First-principles data

r2SCAN + T-matrix and Boltzmann transport gives iridium incorporated on the carbon sublattice in 4H-SiC (P63mc) (4H phase, carbon k position, q = +1, orientation-averaged, no scattering by free electrons or holes) (remark: this method missed its lab check on dopants that give free carriers; the defect's scattering is probably a little low; rough, as it's largely extrapolated to long waves) a lattice thermal conductivity at 300 K (1e21 defects/cm³) of 33.2 W/(m K).